Q: What does HSE06 give for B3 MgS?
A: The calculated smallest direct gap is 4.57 eV.